{"compound": "BiAl53N54", "space_group": "R3", "system": "no spin", "method": "r²SCAN", "calculated band gap [eV]": 2.72}
{"compound": "MgZn2S3", "space_group": "Cmc21", "method": "r²SCAN", "binding energy of a hydrogen-like donor [meV]": 59.3, "orbital radius of a hydrogen-like donor [Å]": 15.8, "static permittivity that screens a point charge": 7.7}